First-principles data

a-InGaZnO4 obtained at a quenching rate of 270 K ps⁻¹, O atom (bonded to 1 In, 1 Ga and 2 Zn; 3.69 Å from the defect) at an O vacancy holding one H (charge +1; as H on metal; the missing O was bonded to 2 In and 2 Ga; nearest metals Ga at 1.8 Å, In at 2.1 Å, Ga at 2.3 Å, In at 2.5 Å and In at 3.6 Å)
functional: r²SCAN
remark: such values missed their lab check; a learned potential made the glass
quadrupole coupling C_Q of ¹⁷O: 2.67 MHz
field-gradient asymmetry η: 0.53